Computed values

r2SCAN with HSE06 band edges predicts that Ag incorporated on the Nb sublattice (Ag_Nb) in B-Nb₂O₅ (C2/c) (remark: less sure for a partly filled d or f shell; the host's gap is unsure) has a transition level (5+/3+) above E_v of 1.18 eV, a transition level (5+/3+) below E_c of 2.88 eV, a transition level (3+/-) above E_v of 1.47 eV, a transition level (3+/-) below E_c of 2.59 eV, a double acceptor level (-/2-) above E_v of 1.53 eV and a double acceptor level (-/2-) below E_c of 2.53 eV.

r2SCAN gives F incorporated on the O sublattice next to N incorporated on the O sublattice (F_O–N_O) in rhombohedral AlLaO₃ (R-3c) (charge-state-specific ground-state geometry) (remark: its two charges lie on unlike sites or axes; not checked against measurements) a donor level (+/0) above E_v of 1.19 eV.

r2SCAN gives Al incorporated on the Si sublattice next to H at an interstitial site (Al_Si–Hᵢ) in β-N₄Si₃ (total spin moment of 1 μB in the -1 charge state and 0 μB in the -2 charge state) (remark: one charge is never the lowest (negative U); it has rearranged away from the named sites; the pair isn't bound at some charges; this method missed its lab check) a double acceptor level (-/2-) above E_v of 2.60 eV and a double acceptor level (-/2-) below E_c of 2.38 eV.

G0W0 from r2SCAN + r2SCAN relaxation energies predicts that Br incorporated on the F sublattice (Br_F) in orthorhombic F₃Y (Pnma) (Wyckoff position 4c, coordinated by 3 Y and 8 F at 2.63 Å on average) (remark: an unsure finite-size correction; the carriers may be the host's own; a charge may not be stable; the host's gap may be too narrow; not converged with the cell's size; not checked against measurements) has a transition level (4+/2+) above E_v of 1.86 eV.

DD-RSH-CAM gives Pd on Al's site in Al8SbAs7 (F-43m) (an ordered alloy, on the 16e site with 3 As + 1 Sb neighbours at a mean 2.49 Å) (remark: less sure for a partly filled d or f shell; a charge may not be stable; a lower state may be missing) a double acceptor level (-/2-) above E_v of 1.61 eV and a double acceptor level (-/2-) below E_c of 0.17 eV.

HISS gives P incorporated on the C sublattice next to a vacancy on the C sublattice (P_C–V_C) in 4H-CSi (hk configuration on C sites, total magnetic moment 0 μ_B for q = +1 and 1 μ_B for q = 0) (remark: one charge is never the lowest (negative U); this method missed its lab check) a donor level (+/0) above E_v of 2.66 eV and a donor level (+/0) below E_c of 1.02 eV.

HSE06 gives Mg incorporated on the Ga sublattice next to S incorporated on the O sublattice (Mg_Ga–S_O) in beta-Ga₂O₃ (charge-state-specific ground-state geometry) (remark: the pair may not be bound; not checked against measurements) a transition level (+/-) above E_v of 2.05 eV, a pressure dependence of the (+1/-1) level above E_V, d(E_T − E_V)/dP of 4 meV/GPa and a pressure coefficient of E_C − ε(+1/-1) of 42 meV/GPa.

DD-RSH-CAM gives Sb incorporated on the Zn sublattice (Sb_Zn) in S₃SeZn₄ (P-43m) (chemically ordered alloy) (remark: a charge may not be stable) a triple donor level (3+/2+) above E_v of 0.56 eV, a triple donor level (3+/2+) below E_c of 3.15 eV, a double donor level (2+/+) above E_v of 0.77 eV and a double donor level (2+/+) below E_c of 2.94 eV.

HSE06 predicts that Al incorporated on the Sn sublattice next to Sb incorporated on the Sn sublattice (Al_Sn–Sb_Sn) in rutile O₂Sn (charge-state-specific ground-state geometry) (remark: its two charges lie on unlike sites or axes; not checked against measurements) has a donor level (+/0) above E_v of 0.43 eV, a pressure dependence of the (+1/0) level above E_V, d(E_T − E_V)/dP of -6 meV/GPa and a pressure coefficient of E_C − ε(+1/0) of 61 meV/GPa.

r2SCAN gives Ti incorporated on the Hf sublattice next to Li at an interstitial site (Ti_Hf–Liᵢ) in monoclinic HfO₂ (P2₁/c) (charge-state-specific ground-state geometry) (remark: not checked against measurements) an acceptor level (0/-) above E_v of 4.05 eV, a pressure dependence of the (0/-1) level above E_V, d(E_T − E_V)/dP of 26 meV/GPa and a pressure coefficient of E_C − ε(0/-1) of -20 meV/GPa.

r2SCAN+rVV10+SOC gives tungsten interstitial embedded in the layer of an unsupported 2H-MoS₂ monolayer (remark: the same atoms are lower as another defect; such values missed their lab check) a donor level (+/0) above E_v of 0.15 eV, a donor level (+/0) below E_c of 1.58 eV, an ε(+1/0) vs. vacuum of -5.98 eV, an acceptor level (0/-) above E_v of 2.03 eV, an acceptor level (0/-) below E_c of -0.31 eV and an ε(0/-1) vs. vacuum of -4.09 eV.

DD-r2SCAN predicts that B on Al's site next to interstitial H in wurtzite AlN (P63mc) (net spin 0 μB at charge +1 and 1 μB at charge 0) (remark: one charge is never the lowest (negative U)) has a donor level (+/0) above E_v of 4.84 eV and a donor level (+/0) below E_c of 1.81 eV.

HSE06 gives Si on As's site in luzonite Ga3AlAs4 (P-43m) (an ordered alloy) (remark: may be too deep; not checked against measurements) an acceptor level (0/-) above E_v of 0.24 eV and an acceptor level (0/-) below E_c of 1.43 eV.

r2SCAN with HSE06 band edges predicts that Bi on Se's site in MgZn7Se8 (F-43m) (an ordered alloy, on the 16e site with 4 Zn neighbours at a mean 2.47 Å) (remark: spin-orbit coupling matters here, and is left out; a charge may not be stable; the host's gap may be too narrow; this method missed its lab check) has a double donor level (2+/+) above E_v of 0.26 eV and a double donor level (2+/+) below E_c of 2.24 eV.

G0W0 from r2SCAN + r2SCAN relaxation energies predicts that interstitial Co in B-Ta2O5 (C2/c) (remark: a lower state may be missing; less sure for a partly filled d or f shell; the host's gap is unsure; not converged with the cell's size; not checked against measurements) has a transition level (4+/3+) above E_v of 0.79 eV.

HSE06 on r2SCAN geometries gives an extra In atom in amorphous SiOₓ with x = 1.75 (mean over cells' lowest sites) (remark: not checked against measurements; the glass is a bond-switching model) a donor level (+/0) above E_v of 3.90 eV.

DD-r2SCAN gives Nb incorporated on the Zr sublattice next to Sr incorporated on the Zr sublattice (Nb_Zr–Sr_Zr) in monoclinic O₂Zr (charge-state-specific ground-state geometry) (remark: the pair may not be bound; not checked against measurements) a triple acceptor level (2-/3-) above E_v of 5.26 eV, a pressure dependence of the (-2/-3) level above E_V, d(E_T − E_V)/dP of 39 meV/GPa and a pressure coefficient of E_C − ε(-2/-3) of -37 meV/GPa.

r2SCAN+rVV10 with HSE06 band edges gives Ag at an interstitial site (Agᵢ) in orthorhombic Sb₂Se₃ (remark: a lower state may be missing; less sure for a partly filled d or f shell; a charge may not be stable) a transition level (3+/+) above E_v of 0.23 eV and a transition level (3+/+) below E_c of 1.18 eV.

DD-RSH-CAM gives Ge on In's site in InAl3As4 (P-43m) (an ordered alloy) (remark: not converged with the cell's size; a lower state may be missing; a charge may not be stable; this method missed its lab check) a donor level (+/0) above E_v of 1.92 eV, a donor level (+/0) below E_c of 0.34 eV, an acceptor level (0/-) above E_v of 2.15 eV and an acceptor level (0/-) below E_c of 0.11 eV.

DD-r2SCAN predicts that Ag incorporated on the Ga sublattice (Ag_Ga) in cubic GaP (charge-state-specific ground-state geometry) (remark: the spin is unsure; not checked against measurements) has an acceptor level (0/-) above E_v of 0.50 eV, a pressure dependence of the (0/-1) level above E_V, d(E_T − E_V)/dP of 0 meV/GPa and a pressure coefficient of E_C − ε(0/-1) of -17 meV/GPa.

DD-RSH-CAM predicts that interstitial Ru in GaAlSb2 (P-4m2) (an ordered alloy) (remark: a lower state may be missing; spin-orbit coupling matters here, and is left out; less sure for a partly filled d or f shell; a charge may not be stable; this method missed its lab check) has a donor level (+/0) above E_v of 0.01 eV and a donor level (+/0) below E_c of 1.15 eV.